DFT results

monoclinic InGaZnO₄ (indium gallium zinc oxide) in P2/m, hydrogen–lithium complex (Hᵢ–Li_Zn), Ga and Zn ordered in rows, charge +1, spin 1/2, about C1 symmetry, nucleus: O with 2 Ga at 1.91 to 2.11 Å and 2 Zn at 1.97 to 2.02 Å, 2.65 Å from the atom with the most spin by r2SCAN on HSE06 geometries (remark: in a test radical the isotropic part was over 25% off the all-electron value) → ¹⁷O A_iso -6.23 MHz, anisotropic ¹⁷O hyperfine coupling constant b (A∥ = a + 2b) -10.5 MHz
gas-phase protolysis Cu(acac)2 + HCl → Cu(acac)Cl + Hacac, Hacac: acetylacetone (enol), acac: acetylacetonate by transition-state theory with Eckart tunneling on ωB97M-V//ωB97X-D3(BJ) (remark: this method missed its lab check on rates) → common logarithm of the high-pressure limiting rate coefficient in cm³ molecule⁻¹ s⁻¹ at 100 °C -16.4, common logarithm of the high-pressure limiting rate coefficient in cm³ molecule⁻¹ s⁻¹ at 200 °C -15.7, common logarithm of the high-pressure limiting rate coefficient in cm³ molecule⁻¹ s⁻¹ at 300 °C -15.2, common logarithm of the high-pressure limiting rate coefficient in cm³ molecule⁻¹ s⁻¹ at 400 °C -14.8
V_O in a-In-Ga-O (In:Ga = 1:5), 180-atom sample no. 1, Fermi level at the conduction band minimum, against ½O2 by HSE06 hybrid DFT (remark: a learned potential made the glass; not checked against measurements) → sum of the lowest formation energy and the long-range migration barrier, charge +2 4.53 eV
clean Ru(0001), reaction Hf(NMe2)4 → Hf(NMe2)3* + NMe2* (Hf(NMe2)4 = tetrakis(dimethylamido)hafnium) at a full inhibitor layer of ethanethiol (bound by EtSH → C2H5S* + ½ H2; 6.3 per nm²), less one molecule per cell,, 1.57 nm² cell by rev-vdW-DF2//r2SCAN+rVV10 (remark: not checked against measurements; a structure isn't fully relaxed; from a constrained structure, not a true saddle; the inhibitors move aside, over an unknown barrier) → ΔE‡ relative to the separated reactants 3.03 eV, reaction barrier from the adsorbed state 3.58 eV, change in transition-state energy due to the inhibitor (inhibited − uninhibited, most favorable site on each) 5.59 eV
tetragonal SrMgIn₃ in I4̄m2, r2SCAN structure by LAK → average carrier speed at the Fermi level 9.60 ×10⁵ m/s
freestanding ZrO₂ membrane with (010) faces and 6 cation layers, derived from the monoclinic P21/c polymorph, bare by r2SCAN+rVV10 (remark: not checked against measurements) → magnitude of the in-plane relative cation–anion displacement in the middle of the slab 0.046 Å, abs. OOP polar displacement, cations vs. anions, film center 0.000 Å
gas-phase electron-impact dissociative ionization GaHI + e⁻ → I⁺ + GaH + 2e⁻ by PBE0-D3(BJ)//ωB97X-D3(BJ) (remark: not checked against measurements) → 0 K thermochemical limit for the reaction 12.23 eV
reaction Mo(PF3)6* → Mo(PF3)5* + PF3* on Si-terminated tetragonal MoSi2(112) precovered with 15.7 Si per nm², 1.65 nm² cell by rev-vdW-DF2 (remark: this method missed its lab check on clean surfaces' barriers; the surface itself rearranges; the layer rearranges into a lower form than its reference; the search may have missed a lower arrangement of the layer; the layer is metastable) → energy barrier for the surface reaction from the adsorbed initial state 1.00 eV, ETS − E(separately adsorbed products) 1.56 eV, TS energy vs. gas-phase reactant -0.02 eV
α-Al2O3 in R-3c, Ge on Al's site next to N on O's site, charge 0, C1 symmetry by r2SCAN meta-GGA → d(N–Ge) at the defect 1.786 Å, net spin magnetic moment 0 μ_B
zincblende aluminum monophosphide in F4̄3m, substitutional cobalt on the aluminum site, charge -1, 3 unpaired electrons, no free-carrier scattering by HSE06 (partly with r2SCAN force constants) + T-matrix and Boltzmann transport (remark: the same calculation in r2SCAN missed its lab check on dopants that give free carriers; the defect's scattering is probably a little low; leaves out scattering by the defect's spin or reorientation) → number density of defects degrading the 300 K lattice thermal conductivity by 10% 1.3e+19 cm^-3, number density of defects degrading the 300 K lattice thermal conductivity by 50% 1.8e+20 cm^-3
fluorine-passivated Si(100)-2×1 surface with one fluorine atom on each dimer atom, etch step (*Si)SnF3 + HF(g) → *SiH + SnF4(g) (HF breaking the last Sn-Si back bond; once the site has reacted with 2 F2; Sn in place of the reacting Si atom), 1.18 nm² cell by transition-state theory on r2SCAN+rVV10 (remark: this method missed its lab check on barriers) → log10 reaction rate (s⁻¹ per free site, from gas, 1 Torr, 25 °C) -19.3, log10 reaction rate (s⁻¹ per free site, from gas, 1 Torr, 250 °C) -9.9, log10 reaction rate (s⁻¹ per free site, from gas, 1 Torr, 600 °C) -4.8, log10(k/s⁻¹) for barrier crossing from the adsorbed state at 25 °C -16.9, log10(k/s⁻¹) for barrier crossing from the adsorbed state at 250 °C -4.3, log10(k/s⁻¹) for barrier crossing from the adsorbed state at 600 °C 2.4
H-passivated Ge(100)-2×1 surface made up of H–Ge–Ge–H dimers, band of the twist of CH2 bonded to C and N (3 modes per cell) at the reacting site after the step Ge-H* + Hf(NEtMe)4 → Ge-Hf(NEtMe)3* + HNEtMe, 1.3 nm² cell by DFT (PBEsol) (remark: not checked against measurements; the product may have lower forms; rough, from few k-points) → in-plane infrared intensity Ix + Iy per cell 10 km/mol
amorphous In-Ga oxide (In:Ga = 3:1), O atom (bonded to 4 In; 3.26 Å from the defect) at interstitial H (charge -1; as a hydroxyl; nearest metals Ga at 2.5 Å, In at 2.6 Å, In at 2.9 Å, Ga at 3.0 Å and In at 3.1 Å) by r2SCAN meta-GGA (remark: not checked against measurements; a learned potential made the glass; metals trap two of the electrons, and in HSE06 such forms are almost never as stable as charge +1; without the cell's charged background, about 0.2 eV higher per unit of positive charge; with the core hole its sign may differ) → O 1s binding energy shift in the initial-state approximation, relative to the O mean in the pristine film -0.12 eV, initial-state chemical shift of the O 1s XPS binding energy from the same atom's defect-free value -0.05 eV
wurtzite AlN with In on 25% of the cation sites, with the dopants filling whole columns along c, stress-free, Al36In12N48 cell by r2SCAN+rVV10 → average Bader charge of Al 2.49 e, average Bader charge of In 1.56 e, average Bader charge of N -2.26 e
clean W(110), (cyclopentadienyl)tris(dimethylamido)hafnium adsorbed on a full inhibitor layer of ethanethiol (bound by EtSH → C2H5S* + ½ H2; 6.1 per nm²), 1.48 nm² cell by r2SCAN+rVV10 (remark: not checked against measurements) → adsorption energy for molecular (undissociated) adsorption, negative if favourable -0.51 eV
Mo(110) slab, initially bare, with H surface coverage of 14.3 atoms per square nanometre, reaction 1/2 H2(g) → H(surface), 0.84 nm² cell by RPBE//r2SCAN+rVV10 (remark: r2SCAN+rVV10 missed its lab check) → mean reaction energy between zero coverage and this coverage -0.57 eV, mean energy of reaction for raising the coverage from 10.7 per nm² to this value -0.53 eV
a-InGaZnO (In:Ga:Zn = 2:1:1), In atom (bonded to 6 O at 2.08 to 2.31 Å), defect-free, quenched sample 3 by HSE06 on r2SCAN geometries (remark: such values missed their lab check, which had only other elements; a learned potential made the glass) → ¹¹⁵In quadrupolar coupling constant C_Q 149 MHz
zincblende Si₀.₅Ge₀.₅, substitutional platinum on the silicon site, an ordered alloy, net spin 1 μB at charge -1 and 0 μB at charge -2 by HSE06 hybrid DFT (remark: the same atoms are lower as another defect; the spin is unsure; such barriers missed their lab check, and real ones can be far lower) → classical electron capture barrier at charge -1 from the configuration coordinate diagram 0.03 eV, ΔEb for e⁻ capture (Marcus), initial charge state -1 0.03 eV, Marcus barrier height for hole trapping at the defect with charge -2 1.55 eV
decomposition of chemisorbed or physisorbed SiH₂CH₂CHCH₂ to surface-bound SiHCH₂CHCH₂ and H on Co/Si-terminated CoSi(100) by RPBE//rev-vdW-DF2 (remark: not checked against measurements) → ΔE_rxn (species adsorbed separately) 0.24 eV
Fe + Ru system (two neutral atoms in free space), lowest electronic state found, spin-unrestricted by scalar-relativistic MP2 (remark: less sure, as one determinant describes the pair poorly; unlike r2SCAN's) → N↑ − N↓ at 1.6 Å separation 0.00
the gas-phase ion-pair formation e⁻ + FeBr(CO) → FeBr⁻ + CO⁺ + e⁻ by r2SCAN-D4//ωB97X-D3(BJ) (remark: not checked against measurements) → 0 K thermochemical limit for the reaction 14.26 eV
Pt(111) with one Pt atom 2.3 Å below the surface replaced by In by BEEF-vdW on rescaled rev-vdW-DF2 geometries (remark: the same calculation in rev-vdW-DF2 missed its lab check on pure metals) → ΔE for host + InH₃(g) → host with In in place of one Pt + 3/2 H₂(g) + Pt(s) -3.65 eV, ΔE_seg (this site minus the equivalent site at 4.6 Å depth) -0.24 eV
second transition state in the aqueous cleavage of the Si-Si bond of Si(SiH3)(OH)2-SiH3 (a cluster model of silicon) by HF with HCl, 3 further explicit waters, etchant at 1 mol/L, its parts already together, associative path; at this point: Si-Si breaks and 2 H transfers by ωB97M-V/SMD//B3LYP-D4 → bond order (Wiberg) of the Si–Si linkage to the departing fragment 0.07, charge of the central Si in Knizia's intrinsic atomic orbital scheme 1.55 e, leaving-silicon IAO charge -0.28 e
rhombohedral LiNbO₃ (lithium metaniobate) in R3c, LiNbO3-type structure, in shear on (0001) along [-1100], other stresses relaxed by r2SCAN meta-GGA → bond distance r_Li–O (bond with the largest elongation, shear strain 0%) 2.049 Å, bond distance r_Li–O (bond with the largest elongation, shear strain 1.4%) 2.063 Å, bond distance r_Li–O (bond with the largest elongation, shear strain 3.5%) 2.083 Å, bond distance r_Li–O (bond with the largest elongation, shear strain 7%) 2.131 Å, bond distance r_Li–O (bond with the largest elongation, shear strain 10.5%) 2.191 Å, bond distance r_Li–O (bond with the largest elongation, shear strain 14%) 2.261 Å